TiF3 on the mixed nitrogen/titanium-terminated TiN (100) surface; rev-vdW-DF2; zero-point energy change on adsorption 0.04 eV; net Bader charge on the adsorbate -0.39 e; work function change on adsorption (one adsorbate per 1.07 nm²) 0.37 eV; highest harmonic wavenumber of the adsorbate 565 cm-1
Rh(MeCp)(chd) adsorbed on Rh(111), chd: 1,3-cyclohexadiene; rev-vdW-DF2; zero-point energy change on adsorption -0.08 eV; net Bader charge on the adsorbate 0.19 e; work function change on adsorption (one adsorbate per 1.57 nm²) -1.56 eV; highest harmonic wavenumber of the adsorbate 3099 cm-1
Al(CH3)3 adsorbed on Al-terminated γ-TiAl(110); rev-vdW-DF2 (remark: some starts fell apart, so it may be short-lived); zero-point energy change on adsorption 0.02 eV; net Bader charge on the adsorbate -0.82 e; work function change on adsorption (one adsorbate per 1.37 nm²) -0.17 eV; highest harmonic wavenumber of the adsorbate 3011 cm-1
H2 on the mixed aluminum/iridium-terminated IrAl (110) surface; rev-vdW-DF2; zero-point energy change on adsorption 0.03 eV; net Bader charge on the adsorbate -0.01 e; work function change on adsorption (one adsorbate per 1.02 nm²) -0.01 eV; highest harmonic wavenumber of the adsorbate 4267 cm-1
atomic Cl on the mixed Co/Si-terminated CoSi2(110) surface; rev-vdW-DF2; zero-point energy change on adsorption 0.03 eV; net Bader charge on the adsorbate -0.64 e; work function change on adsorption (one adsorbate per 1.21 nm²) 0.02 eV; highest harmonic wavenumber of the adsorbate 253 cm-1
C6H6/Ir(211); rev-vdW-DF2; zero-point energy change on adsorption 0 eV; net Bader charge on the adsorbate -0.07 e; work function change on adsorption (one adsorbate per 1.09 nm²) -0.99 eV; highest harmonic wavenumber of the adsorbate 3085 cm-1
CH3CH2CH2CH3 adsorbed on Si-terminated C49-TiSi2(021) (axes a < c < b); rev-vdW-DF2; zero-point energy change on adsorption 0.01 eV; net Bader charge on the adsorbate -0.06 e; work function change on adsorption (one adsorbate per 1.36 nm²) -0.07 eV; highest harmonic wavenumber of the adsorbate 2995 cm-1
CO2 adsorbate on IrSi(011) with Si termination, indexed with axes b < a < c; rev-vdW-DF2; zero-point energy change on adsorption 0.01 eV; net Bader charge on the adsorbate -0.99 e; work function change on adsorption (one adsorbate per 1.57 nm²) 0.46 eV; highest harmonic wavenumber of the adsorbate 1702 cm-1
Ru(EtCp)(dmpd) adsorbed on Ru(10-11), dmpd: 2,4-dimethylpentadienyl; rev-vdW-DF2; zero-point energy change on adsorption -0.16 eV; net Bader charge on the adsorbate -0.15 e; work function change on adsorption (one adsorbate per 1.59 nm²) -1.52 eV; highest harmonic wavenumber of the adsorbate 3144 cm-1
HN(CH3)2/RhSi(011) (MnP-type, Si-terminated, axes b < a < c); rev-vdW-DF2; zero-point energy change on adsorption 0.09 eV; net Bader charge on the adsorbate -0.01 e; work function change on adsorption (one adsorbate per 1.58 nm²) -0.87 eV; highest harmonic wavenumber of the adsorbate 3280 cm-1
SiF2/t-MoSi2(112) (Si-terminated); rev-vdW-DF2; zero-point energy change on adsorption 0.06 eV; net Bader charge on the adsorbate -0.04 e; work function change on adsorption (one adsorbate per 1.24 nm²) 0.37 eV; highest harmonic wavenumber of the adsorbate 837 cm-1
CH3I on the mixed nickel/silicon-terminated NiSi (111) surface; rev-vdW-DF2; zero-point energy change on adsorption 0.02 eV; net Bader charge on the adsorbate 0.10 e; work function change on adsorption (one adsorbate per 1.16 nm²) -0.75 eV; highest harmonic wavenumber of the adsorbate 3107 cm-1
CH3C(CH2)CH3 adsorbed on Si-terminated Mo3Si(110); rev-vdW-DF2; zero-point energy change on adsorption 0.02 eV; net Bader charge on the adsorbate 0.02 e; work function change on adsorption (one adsorbate per 1.35 nm²) -0.53 eV; highest harmonic wavenumber of the adsorbate 3128 cm-1
CH3I on the mixed silicon/titanium-terminated Ti5Si3 (0001) surface; rev-vdW-DF2 (remark: the program warned about an electronic state; some starts fell apart, so it may be short-lived); zero-point energy change on adsorption -0.01 eV; net Bader charge on the adsorbate -0.28 e; work function change on adsorption (one adsorbate per 1.44 nm²) -0.42 eV; highest harmonic wavenumber of the adsorbate 3114 cm-1
NO/Pt(111); rev-vdW-DF2; zero-point energy change on adsorption 0.07 eV; net Bader charge on the adsorbate -0.38 e; work function change on adsorption (one adsorbate per 1.29 nm²) 0.05 eV; highest harmonic wavenumber of the adsorbate 1481 cm-1
CH3Cl/Mo(110); rev-vdW-DF2; zero-point energy change on adsorption 0.01 eV; net Bader charge on the adsorbate -0.13 e; work function change on adsorption (one adsorbate per 1.12 nm²) -0.75 eV; highest harmonic wavenumber of the adsorbate 3105 cm-1